Simulation summary

r2SCAN predicts that tetragonal RbAgF4 (space group #140) has a V_zz(F) of 21.5 ×10²¹ V/m² and an asymmetry parameter η of the F EFG tensor of 0.02.